Computed values

| Crystal | Symmetry | System | Functional | Calculated band gap [eV] |
|---|---|---|---|---|
| SrTeF6 | Fm-3m | on the lattice of CaTeF6 | HSE06 | 5.66 |